formula; symmetry; case; functional; remark; ΔH_f [eV atom⁻¹]
tetragonal Ga₂Lu₂N₇Sc₃; I4mm; -; MS0; doubtful: it includes the strain energy of another functional's geometry; -1.35
rhombohedral HfLa₂NiO₆; R3̄; -; r²SCAN+rVV10; "not the ground state; doubtful: it includes the strain energy of another functional's geometry"; -3.30
orthorhombic As₅Ga₆InSb₂; Imm2; -; r²SCAN; -; -0.35
monoclinic C₃H₆O; P2₁/c; -; rVV10; -; -0.35
Sc4SiGe3; Cm; -; BEEF-vdW; doubtful: it includes the strain energy of another functional's geometry; -0.78
monoclinic CoSi₄Zr₄; C2/m; -; PET-OMat-S (machine-learned potential); -; -0.91
VSi; P213; -; GGA-PBEsol; -; -0.53
orthorhombic Bi₂N₂OSTh₄; C222; -; HSE; -; -1.81
monoclinic strontium orthogermanate (Sr₂GeO₄); P2₁/c; -; MACE-MPA-0 (machine-learned potential); -; -2.67
cubic BaPbPt; P2₁3; -; PET-MAD-S 1.6 (machine-learned potential); -; -0.76
tetragonal Pb₂SSn₂Te₃; P4/mmm; -; PET-OMAD-S (machine-learned potential); -; -0.33
rhombohedral cadmium hafnate (CdHfO₃); R3; R3 ordering, 88% unlike pairs; DFT-LDA; doubtful: it includes the strain energy of another functional's geometry; -2.97
trigonal H₆Sr₂Zn; P3̄m1; -; r²SCAN; -; -0.44
tetragonal BeLi₂SiTe₄; I4̄2m; -; GGA-PBEsol; -; -0.42
orthorhombic BaGa₂HgZn; Imm2; -; DFT-LDA; -; -0.46
ZrSn3S5Te3; P3m1; -; HSE06+D3(BJ); doubtful: it includes the strain energy of another functional's geometry; -0.62
rhombohedral Ag₃Co₄Ni; R3̄m; -; TM; doubtful: it includes the strain energy of another functional's geometry; 0.40
Co4CuSn5; P4/mmm; -; HSE; doubtful: it includes the strain energy of another functional's geometry; 0.25
rhombohedral HfMgO₆Y₂; R3̄; -; r²SCAN; -; -3.67
rhombohedral CH₆F₆N₃Bi; R3̄m; -; rVV10; -; -1.11
tetragonal As₃La₂Pd₄Sb; P4̄m2; -; GGA-PBEsol; -; -0.93
orthorhombic CdPb₂SnTe₄; Cccm; -; HSE; doubtful: it includes the strain energy of another functional's geometry; -0.39
monoclinic HfS₆Zr₂; C2/m; -; vdW-DF-cx; doubtful: it includes the strain energy of another functional's geometry; -1.88
Sc2InGaN4; Ima2; -; GGA-PBEsol; -; -0.97